Calculated properties

- Sr3SnZr2O9 (space group Cmmm), at 12 GPa: r2SCAN mean atomic volume 13.2 Å3/atom